Computed values

Formula; Symmetry; System; measured; Method; Result
Al1 Cu3; P4/mmm; -; Al1 Cu3 (phase not stated): formation enthalpy = -16.8 kcal/mol (298 K); SevenNet-l3i5 (machine-learned potential); formation energy per atom -0.20 eV atom⁻¹
Be3Cd2Zn2Te7; R3m; -; -; PBEsol; "elastic stiffness constant C13 30.38 GPa; elastic stiffness constant C33 104.3 GPa; elastic stiffness constant C44 21.22 GPa; ν (Hill average) 0.292; vL (polycrystal) 3.819 km/s; transverse elastic wave velocity in the polycrystal 2.068 km/s"
BeCuAgSnTe4; I-4; -; -; PBEsol; bulk modulus B0 52 GPa
CuAu-ordered Ga0.5Al0.5As; -; (100) plane strained biaxially by -0.75%; unstrained Ga0.5Al0.5As (alloy, F-43m): thermal conductivity = 11 W/(m K) (alloy); PBEsol; "min. optical phonon freq. at Γ (imag. as negative) 79.21 1/cm; average lattice thermal conductivity at 300 K 36.05 W m-1 K-1; phonon thermal conductivity perpendicular to the c-axis at 300 K 37.98 W m-1 K-1; lattice thermal conductivity parallel to c (300 K) 32.17 W m-1 K-1; directionally averaged lattice thermal conductivity at 300 K without isotope scattering 36.50 W m-1 K-1"